{"formula": "Gd-substituted wurtzite AlN (16.7% cation-site substitution)", "case": "(0001) film, +2% epitaxial strain, one Al40Gd8N48 SQS supercell, single-domain state", "xc": "r2SCAN meta-GGA", "remark": "not checked against measurements", "piezoelectric constant e33 [C/m²]": 1.91, "piezoelectric constant e31 [C/m²]": -0.56, "piezoelectric constant e15 [C/m²]": -0.24, "piezoelectric constant e31,f of a clamped film [C/m²]": -1.31}
{"formula": "polar orthorhombic (Pca21) Hf0.5Zr0.5O2 with Lu on 12.5% of the cation sites and compensating vacancies on 3.12% of the O sites", "case": "fully relaxed, one Hf14Zr14Lu4O62 special quasirandom structure (SQS), single-domain, x_1 along the long axis and x_3 along P, with P referenced to fluorite", "xc": "GGA-PBEsol", "remark": "not checked against measurements; functionals disagree widely", "piezoelectric constant e33 [C/m²]": -0.55}
{"formula": "wurtzite GaN co-doped with Li (12.5% of cation sites) and P (12.5% of cation sites)", "case": "fully relaxed, single Ga36Li6P6N48 SQS, single domain", "xc": "GGA-PBEsol", "remark": "not checked against measurements", "piezoelectric constant e33 [C/m²]": 0.34, "piezoelectric constant e31 [C/m²]": -0.34, "piezoelectric constant e15 [C/m²]": -0.24, "piezoelectric constant e31,f of a clamped film [C/m²]": -0.43}
{"formula": "wurtzite GaN co-doped with Ca (4.17% of cation sites) and Ti (4.17% of cation sites)", "case": "fully relaxed, single Ga44Ca2Ti2N48 SQS, single domain", "xc": "r²SCAN+rVV10", "remark": "not checked against measurements", "piezoelectric constant e33 [C/m²]": 0.88, "piezoelectric constant e31 [C/m²]": -0.42, "piezoelectric constant e15 [C/m²]": -0.30, "piezoelectric constant e31,f of a clamped film [C/m²]": -0.69}